Calculated properties

Crystal & Symmetry & System & Method & Heat of formation [eV/atom] & expt. \\
\hline
Ag₈CuV₇F₄₈ & C2/m & - & r2SCAN meta-GGA & -2.40 & - \\
ScHf2NbCo8 & R3m & - & r2SCAN meta-GGA & -0.20 & - \\
GaTeBr & P3m1 & - & r2SCAN+D4 & -0.66 & - \\
KTeOF5 & P1 & - & r2SCAN+rVV10 & -2.29 & - \\
La7YBi7IO32 & P1 & - & r2SCAN meta-GGA & -2.11 & - \\
YTa₃O₉ & Pmc2₁ & - & r2SCAN meta-GGA & -3.29 & - \\
SrBi₄S₇ & Cm & - & r2SCAN+rVV10 & -0.77 & - \\
Hf₃AsN₃ & P3̄1m & - & r2SCAN meta-GGA & -1.56 & - \\
BaMn(BO₃)₂ & R3̄ & - & r2SCAN+rVV10 & -2.66 & - \\
ordered Zn₂In₀.₇₅Ga₁.₂₅O₅ & P1 & - & r2SCAN meta-GGA & -1.84 & - \\
CdAl₃SnAs₅ & C222 & - & r2SCAN+rVV10 & -0.39 & - \\
YZr₂Mo₄Ge₂Si₂ & Immm & - & r2SCAN meta-GGA & -0.61 & - \\
Sr₇Sn₁₀As₁₂ & P1̄ & - & r2SCAN+rVV10 & -0.74 & - \\
Fe3Sn4 & C2/m & - & r2SCAN meta-GGA & 0.12 & - \\
BiGa(BO₃)₂ & C2 & - & r2SCAN+rVV10 & -2.18 & - \\
CaF₂ & P4₂/mnm & without spin polarization & r2SCAN+rVV10 & -4.19 & CaF2 (Fm-3m): formation enthalpy = -1215 kJ/mol (298.15 K) \\